NbCu2 [I4/mmm, No. 139], with the lattice vectors of NbPt2 by HSE06 -> calculated bandgap energy 0.0 eV
Ga2AlBP4 [P3m1] by r²SCAN -> calculated bandgap energy 0.9 eV
ordered Pd3Te0.5Se1.5 [R3, No. 146] by r²SCAN -> calculated bandgap energy 0.0 eV
ZrNbVN3 [Cm, No. 8], with the lattice vectors of TaNbVN3 by r²SCAN -> calculated bandgap energy 0.0 eV
Y2RuSi [P4/mmm, No. 123], with the lattice vectors of Y2RuAl by revTPSS -> calculated bandgap energy 0.0 eV
La6Al2O [Fm-3m, No. 225], uniaxial strain ∥ [110]: +1.5%, transverse dimensions constant by PBEsol -> calculated bandgap energy 0.0 eV
NaBiF4 [I4_1/amd, No. 141], with the lattice vectors of AgBiF4 by LDA -> calculated bandgap energy 4.5 eV
InGa5PAs5 [P3m1] by r²SCANh+SOC -> calculated bandgap energy 1.0 eV
SrFe2PAs [I4mm] by HSE06 -> calculated bandgap energy 0.0 eV
AgAl [Pm, No. 6] by HSE06 -> calculated bandgap energy 0.0 eV
B5N4Sb [Imm2], on the lattice of B5N4As by HSE06 -> calculated bandgap energy 0.0 eV
BeHg3S4 [I-42m, No. 121] by r²SCAN0+SOC -> calculated bandgap energy 2.3 eV
GaBP2 [P-4m2], +1% uniaxial strain along [001], other dimensions held by HSE06 -> calculated bandgap energy 1.2 eV
Mg2ZrN2 [P-3m1, No. 164], uniaxial strain ∥ [0001]: -3% by HSE06 -> calculated bandgap energy 0.0 eV
Mg4Pt2GaSi [P-6m2, No. 187] by HISS -> calculated bandgap energy 0.0 eV
Al3NPAs [Imm2, No. 44], -3% (001) biaxial strain by HSE06 -> calculated bandgap energy 0.6 eV
Rh2Cu3 [R-3m, No. 166], +0.5% (0001) biaxial strain by PBEsol -> calculated bandgap energy 0.0 eV
CaAgP [P6_3/mmc, No. 194] by HSEsol -> calculated bandgap energy 0.8 eV
B4N3As [P3m1], +2.4% biaxial strain in the (0001) plane by SCAN -> calculated bandgap energy 0.0 eV
ordered In0.5Al0.5Sb [R3m, No. 160], -0.75% (0001) biaxial strain by HSE06 -> calculated bandgap energy 1.1 eV
Al2PtPd [P4/mmm, No. 123] by HSE06 -> calculated bandgap energy 0.0 eV
YCuZn [Cmcm, No. 63] by HISS -> calculated bandgap energy 0.0 eV
TiSiO4 [I-4, No. 82], +3% (001) biaxial strain by GW (G₀W₀@HSE06) -> calculated bandgap energy 7.6 eV
MnFe2Pd3 [P4/mmm] by HSE06 (remark: not the ground state; doubtful: it relaxed to a cell whose proportions differ from the given one's by over 8%) -> calculated bandgap energy 0.0 eV
ScAl3GeO8 [Cm, No. 8] by LDA -> calculated bandgap energy 3.4 eV
CdHgZnSe3 [Cm, No. 8] by HSE06 -> calculated bandgap energy 1.0 eV
alpha-TeO2 [P41212] by HSE06 -> calculated bandgap energy 4.2 eV [measured: optical gap 3.75 eV (α)]
KAuSe2 [P4/mbm, No. 127], -1% (100) biaxial strain by PBEsol -> calculated bandgap energy 0.8 eV
Ti6HfSiC4 [P-6m2, No. 187] by r²SCAN+rVV10+SOC -> calculated bandgap energy 0.0 eV
ZrTe2 [R-3m, No. 166], -1% (0001) biaxial strain by BEEF-vdW -> calculated bandgap energy 0.0 eV
Pd4Se [P-42_1c, No. 114] by LDA -> calculated bandgap energy 0.0 eV [measured: band gap 0 eV (a metal, no gap)]
Cr3WSi8 [C222] by HSE06 (remark: doubtful) -> calculated bandgap energy 0.4 eV